Compound, System, Theory, Remark, Initial-state contribution to the substrate-referenced oxygen 1s binding-energy shift [eV]
dehydrated amorphous SiO2 surface exposing strained silicon atoms and bearing 1.4 free OH groups per square nanometer, "O atom (bonded to H and O, and to Si of the surface; donating an H bond to O) of intact adsorbed H2O2, coverage 0.69 per nm²", r²SCAN ΔSCF on r²SCAN+rVV10 geometries, "its lab check passed, but had no case like this; one small patch, and a learned potential made the glass; the surface is metastable, as it has a lower form", 3.40